GGA-PBEsol run on P at the (11-23)[1-100] symmetric tilt grain boundary in hcp Ru, one solute atom per 0.83 nm² (remark: the same calculation in r2SCAN missed its lab check) finished: solute binding energy at the most stable site relative to a substitutional site in bulk Ru, negative if bound = -1.69 eV